Calculated properties

[AM05] hexagonal ZrO (#189): density of states within about 0.4 eV of the Fermi level = 0.106 states/eV per atom
[hybrid DFT (HSE06)] SnInAu10 (#12): density of states within about 0.4 eV of the Fermi level = 0.243 states/eV per atom
[DFT-PBEsol] HfW2TiO8 (Imm2), on the lattice of HfZr2TiO8: density of states within about 0.4 eV of the Fermi level = 0.448 states/eV per atom, spin polarisation near the Fermi level = 4.54 %, largest spin moment on one atom = 0.161 μB
[vdW-DF3-opt1] InTi3 (#69) (remark: doubtful: the average over energy may be far from the value at the Fermi level itself, and can even change the other way): density of states within about 0.4 eV of the Fermi level = 1.147 states/eV per atom
[HISS+SOC] Ta3MgB8 (#191): density of states within about 0.4 eV of the Fermi level = 0.199 states/eV per atom
[HSE12s] Ta3C2P (P63/mmc), on the lattice of Zr3C2P: density of states within about 0.4 eV of the Fermi level = 0.441 states/eV per atom
[r2SCAN+rVV10] Al4Ag3CuMg4 (#10): density of states within about 0.4 eV of the Fermi level = 0.239 states/eV per atom, energy of mixing from MgCuAl and MgAgAl in the Imma structure = 4.931 meV/atom
[DFT (LDA)] GaAg4Y2Si3 (#38): density of states within about 0.4 eV of the Fermi level = 0.272 states/eV per atom